Computed values

crystal & symmetry & system & method & remark & result \\
\hline
O vacancy with 2 added F atoms near the amorphous HfO$_2$/amorphous SiO$_2$ interface & - & a-HfO$_2$ side of interface 1, d = 2.7 Å & HSE & one site in one model; includes a wider rearrangement of the stack; a lower structure may be missing; not checked against measurements & energy released on binding 2 free F atoms at constant charge +2 5.78 eV; −ΔE for the capture of 2 free F atoms, E$_F$ at the VBM of a-HfO$_2$ 5.78 eV; E$_B$ (positive = exothermic binding) from 2 atomic F, midgap E$_F$ in a-HfO$_2$ 9.10 eV \\
[Hf(HPO$_4$)(OH)(H$_2$O)$_4$]+ in water & - & pentagonal bipyramidal, singlet, ligand bound by 2 phosphoryl O, protonated at phosphoryl O; ligand, in any protonation state: phosphate & B3LYP-D4/C-PCM with no outer waters & - & largest harmonic wavenumber 3906 cm^-1 \\
tetragonal-phase (P4mm) BaTiO$_3$ (001) capacitor with a SrO-ended SrRuO$_3$(001) lower electrode and an Au(001) upper electrode, shorted & - & film 17 cation planes thick, TiO$_2$-terminated, cubic perovskite SrRuO$_3$ and fcc Au both strained to fit the film, abrupt interfaces and a single domain, polarized downward & r2SCAN+rVV10 & not checked against measurements; a band edge is near the Fermi level in r2SCAN+rVV10, so carriers may spill into the film & polarization perpendicular to the film for the geometry of its central layers, taken at zero electric field 33.4 μC/cm2 \\
non-crystalline In–Ga–Zn oxide with [In]:[Ga]:[Zn] = 5:1:6 & - & O atom (bonded to 2 In and 2 Zn at 1.97 to 2.22 Å), quenched structure 5, no defects & LAK on r2SCAN geometries & such values missed their lab check; a learned potential made the glass & ¹⁷O C_Q 2.86 MHz \\
Ti-substituted α-Ga$_2$O$_3$ (R-3c) ([Ti] = 2.6×10²¹ cm⁻³, 6.25% of Ga sites) & - & periodic array of neutral dopants, undoped r2SCAN lattice, site symmetry 1, no SOC & LAK on r2SCAN geometries & not checked against measurements; another form is close in energy, and other methods may prefer it & Ti character at the bottom of the conduction band 0.8 %; energy of the minority-spin conduction band edge relative to the majority-spin edge 0.015 eV \\
Ru(0001)/w-Al$_{0.67}$Sc$_{0.33}$N(0001)/Ru(0001) junction in short circuit & - & 8 cation planes thick, ordered alloy with zigzag chains of the rarer cation, hcp Ru strained to fit the film, abrupt single-domain model, with 1/3 N added for each outermost cation at its top interface, polarized away from the top interface & r2SCAN+rVV10 & not checked against measurements; includes any change in the interface's reconstruction & energy of the N-enriched interface relative to the stoichiometric one (N$_2$ reservoir at 0 K, no corrections) 0.79 eV per N added \\
ordered Mg$_{0.25}$Zn$_{0.75}$Se & No. 215 & substitutional Ru impurity at the Mg site, chemically ordered alloy & HSE & - & maximum stable charge state 2 e; lowest thermodynamically stable charge state -1 e \\
ZB GaAs & - & defect pair of a substitutional Cu impurity at the Ga site and a Ga antisite on the As site, lowest formation energy configuration for each q & HSEsol & the spin is unsure & (0/−) level relative to the valence band maximum 0.43 eV; pressure derivative of the (0/-1) level position above the valence-band maximum -22 meV/GPa; pressure coefficient of E$_C$ − ε(0/-1) 132 meV/GPa \\
ferroelectric o-phase (Pca21) Hf$_{0.5}$Zr$_{0.5}$O$_2$ (001) layer between two grounded W (110) contacts & - & 8 cation monolayers of ordered alloy, misfit taken up by straining the bcc W, abrupt interfaces, no domain walls, 1/2 ML of O added at the top interface (ML = one per outermost cation), upward polarization referred to cubic fluorite & LDA on r2SCAN+rVV10 geometries & not checked against measurements & Φ$_n$(top interface) − Φ$_n$(stoichiometric top interface) -0.50 eV \\
non-crystalline Ga-Zn oxide of metal composition Ga:Zn = 1:1 & - & O atom (neighbours Ga at 1.82 Å (which has 4 O), Zn at 1.89 Å (3 O), Ga at 1.89 Å (4 O); 2.89 Å from the defect) at an O vacancy (charge +2; the missing O was bonded to 2 Ga and 2 Zn; nearest metals Ga at 1.9 Å, Zn at 2.2 Å, Zn at 2.3 Å, Ga at 3.3 Å and Zn at 3.6 Å), spectral broadening 1 eV, measured ZnO peak used as the energy calibration standard & r2SCAN with a full core hole & such values missed their lab check; a learned potential made the glass; includes a lasting rearrangement of the glass & photon energy at which the O K-edge absorption cross section first reaches 0.25 Mb 532.41 eV; O K-edge absorption centroid position in the 528–548 eV window 538.82 eV; E$_{peak}$ (O K-edge XAS, peak 1 of 3) 533.5 eV; E$_{peak}$ (O K-edge XAS, 2nd of 3 peaks) 535.3 eV; photon energy at the 3rd of 3 O K-edge absorption maxima 537.0 eV \\
the reaction AlH(EtCp)* → Al(EtCp)* + H* on Al-terminated Ni2Al3(10-11) & - & - & harmonic transition-state theory on rev-vdW-DF2 & this method missed its lab check on barriers & log10 k$_{fwd}$ (s⁻¹) at 200 °C 12.2; log10 k$_{fwd}$ (s⁻¹) at 300 °C 12.3; log10 k$_{fwd}$ (s⁻¹) at 400 °C 12.4; log10 k$_b$ (s⁻¹ per site, unit coverages) at 300 °C 9.7 \\
a free-standing (001) film of 10 cation layers cut from α-PbO2-type (Pbcn) GeO2 & - & indexed on a 4.3 × 5.3 × 4.8 Å cell, bare & one-shot HSE06 on r2SCAN+rVV10 orbitals and geometries & not checked against measurements; the k-mesh can miss a band edge & electron affinity measured from the bulk E$_C$ to the mean of the two surface vacuum levels 5.99 eV \\
reaction Ir(MeCp)(cod)* → Ir(MeCp)* + cod* on Ir(111) precovered with 7.4 O per nm² & - & 1.61 nm² cell, cod: 1,5-cyclooctadiene & harmonic transition-state theory on optB88-vdW//rev-vdW-DF2 & the same calculation in rev-vdW-DF2 missed its lab check on clean surfaces' barriers; includes a transfer of charge that depends on the cell, and is probably overstated; DFT didn't follow the whole path; may be too fast, as any rise to the separated fragments isn't counted & log10 k$_{fwd}$ (s⁻¹) at 200 °C -4.5; log10 k$_{fwd}$ (s⁻¹) at 300 °C -1.3; log10 k$_{fwd}$ (s⁻¹) at 400 °C 1.0 \\
reaction of gaseous W(C$_6$H$_6$)$_2$ with 2 SiH$_4$(g) to give solid WSi$_2$, 6 C$_2$H$_2$(g) and 4 H$_2$(g) & - & - & CCSD(T) with measured sublimation enthalpies and rev-vdW-DF2's formation energy of the solid & - & Δ$_r$H(298 K) 8.74 eV \\
non-crystalline In–Ga–Zn oxide with [In]:[Ga]:[Zn] = 2:3:1 & - & In atom (bonded to 6 O; 3.89 Å from the defect) at an O vacancy holding one H (charge +1; as H on metal; the missing O was bonded to 2 Ga and 1 Zn; nearest metals Ga at 1.7 Å, Zn at 2.2 Å, Ga at 2.2 Å, Zn at 2.8 Å and Ga at 3.2 Å) & r²SCAN & not checked against measurements; a learned potential made the glass; includes a lasting rearrangement of the glass; without the cell's charged background, about 0.2 eV higher per unit of positive charge; with the core hole its sign may differ & initial-state In 1s core-level binding energy shift relative to the In average in the defect-free film -0.15 eV; initial-state indium 1s core-electron binding energy minus that of the same atom without the defect 0.01 eV \\
Al$_2$Ti & No. 65 & random substitution of aluminum by titanium, starting from ferromagnetic order, with defects on 9% of aluminum positions, or 6.2 out of 100 sites in the crystal & r2SCAN on PBEsol geometries & this functional tends to overestimate metals' moments; relaxed without spin & mean absolute local magnetic moment 0.05 μB; largest absolute magnetic moment on any atom 0.96 μB \\